Crystal & Symmetry & Method & Compression modulus [GPa] \\
\hline
monoclinic MoAl$_{7}$ & #10 & DFT-PBEsol & 108 \\
hexagonal Rb$_{3}$CO$_{3}$F & #176 & SevenNet-0 (machine-learned potential) & 20 \\
tetragonal YZnSi & #109 & HISS & 94 \\
NaBaP & P4/nmm & PET-OMat-S (machine-learned potential) & 32 \\